Calculated properties

Task: estimate the rev-vdW-DF2 result for SiMe4 adsorbed on Ru(0001), with a quarter layer of O in hcp hollows (2×2) (molecular adsorption, coverage 0.99 nm⁻²).
Answer: shortest bond from adsorbate H to surface Ru 2.02 Å

Q: What does RPBE give for SiH3 on the bare RuAl(110) surface (molecular adsorption, coverage 1.00 nm⁻²) (remark: partly dissociated, with a bond stretched by over 18%; at best metastable, as a reacted form is lower in r2SCAN+rVV10)?
A: The shortest bond from adsorbate H to surface Ru is 1.71 Å.